| crystal | space group | system | method | remark | mean outward relaxation of the nearest neighbours around the defect [angstrom] | largest host-atom relaxation distance [angstrom] |
|---|---|---|---|---|---|---|
| Sb4SSe3I4 | #6 | neutral missing Sb atom (VSb) (site 2 of 4), supercell of 24 atoms | PBE+D3(BJ) | - | -0.469 | 2.040 |
| ordered Cd0.5Zn0.5Te | #115 | neutral Te-on-Cd antisite (TeCd), supercell of 32 atoms | r2SCAN meta-GGA | - | 0.176 | 0.311 |
| Ni6In2BiSb | P2 | neutral In vacancy (site 2 of 2), 30-atom cell | DFT (PBEsol) | - | 0.079 | 0.792 |
| LaY2LuO6 | Pm | neutral O vacancy (next to 2 La and 2 Y), 30-atom cell | DFT (PBEsol) | - | 0.013 | 0.069 |
| C15b SnCu4Mg | - | neutral missing Sn atom (VSn), supercell of 24 atoms | DFT (PBEsol) | - | -0.048 | 0.297 |
| β-mercury sulfide | - | neutral missing Hg atom (VHg), supercell of 32 atoms | DFT (PBEsol) | - | -0.180 | 0.180 |
| TiWSi2 | #44 | neutral missing W atom (VW), supercell of 32 atoms | DFT (PBE) | - | -0.075 | 0.194 |
| ScGeSbTe4 | #160 | neutral Sc-on-Sb antisite (ScSb), supercell of 28 atoms | r²SCAN+rVV10 | - | -0.134 | 0.230 |
| ordered Sb2S0.5Se1.5Te | #1 | neutral Te-on-Se antisite (TeSe) (site 1 of 3), supercell of 30 atoms | rev-vdW-DF2 | - | 0.061 | 0.068 |
| GeSi2N4 | Pm | neutral N vacancy (site 4 of 8), 28-atom cell | DFT (PBEsol) | - | -0.070 | 0.154 |
| Hg2GeO4 | #70 | neutral Hg-on-Ge antisite (HgGe), supercell of 28 atoms | PBE+D3(BJ) | - | 0.435 | 0.546 |
| WSeTe | Cm | neutral W vacancy (next to 2 Se and 4 Te), 24-atom cell | rVV10 | - | 0.025 | 0.392 |
| Pd2SrAs2 | #139 | neutral missing Sr atom (VSr), supercell of 25 atoms | DFT (PBE) | doubtful: the cell's symmetry or starting geometry may have kept it from a lower structure | 0.008 | 0.028 |
| ordered Mg0.5Cd0.5In2O4 | #216 | neutral missing O atom (VO) (next to 1 Cd and 3 In), supercell of 28 atoms | DFT (PBEsol) | - | -0.121 | 0.417 |
| ordered GaSe0.5S0.5 | #160 | neutral missing S atom (VS), supercell of 52 atoms | PBE+D3(BJ) | - | -0.259 | 0.294 |
| ordered CdS0.6Se0.4 | #160 | neutral missing Se atom (VSe) (site 1 of 2), supercell of 30 atoms | DFT (PBEsol) | - | -0.453 | 0.517 |
| HfSnO4 | P21/m | neutral Hf vacancy, 24-atom cell | DFT-LDA | - | 0.154 | 0.262 |
| GeBrI | #156 | neutral missing Br atom (VBr), supercell of 27 atoms | rev-vdW-DF2 | - | -0.169 | 0.218 |
| Ni4TaTi | #216 | neutral Ni-on-Ta antisite (NiTa), supercell of 24 atoms | DFT (PBE) | - | -0.042 | 0.301 |
| SnAu5 | #155 | neutral missing Sn atom (VSn), supercell of 24 atoms | DFT (PBE) | - | -0.085 | 0.096 |
| In2SeS | P-3m1 | neutral S vacancy, under -1.5% of biaxial strain in the (0001) plane, 32-atom cell | PBE+D3(BJ) | - | -0.252 | 0.253 |
| CoIr | #166 | neutral missing Ir atom (VIr), -1.5% equibiaxial strain in (0001) ∥ cubic {111}, supercell size: 32 atoms | DFT (PBE) | not the ground state | -0.047 | 0.059 |
| AlCuRu | #69 | neutral Ru-on-Cu antisite (RuCu), supercell of 24 atoms | DFT (PBEsol) | - | 0.011 | 0.058 |
| Pt3S2Se4 | #156 | neutral missing S atom (VS) (site 2 of 2), supercell of 36 atoms | PBE+D3(BJ) | - | 0.032 | 0.122 |
| HfTa2NbC4 | C2/m | neutral Hf-on-Ta antisite, 32-atom cell | r2SCAN meta-GGA | - | 0.033 | 0.036 |
| ordered Ba0.5Sr0.5TiO3 | #99 | neutral missing Ti atom (VTi) (5-fold site), supercell of 30 atoms | DFT (PBE) | - | 0.161 | 0.244 |
| In4N2PAs | #121 | neutral As-on-P antisite (AsP), supercell of 32 atoms | r2SCAN meta-GGA | - | 0.058 | 0.059 |
| ordered Mg0.375Zn0.625O | #156 | neutral missing O atom (VO) (site 7 of 8), supercell of 48 atoms | DFT (PBEsol) | - | -0.230 | 0.329 |
| NiMnP | #189 | neutral missing Mn atom (VMn), supercell of 27 atoms | DFT (PBE) | - | -0.013 | 0.050 |
| NiAsSe | #198 | neutral missing Ni atom (VNi), supercell of 24 atoms | DFT (PBE) | - | -0.005 | 0.064 |
| TiSnS4 | P3m1 | neutral Ti vacancy, 24-atom cell | PBE+D3(BJ) | - | -0.020 | 0.115 |
| Al2ScGa3N6 | #157 | neutral missing N atom (VN) (next to 1 Al and 3 Ga), supercell of 36 atoms | DFT (PBE) | - | -0.042 | 0.076 |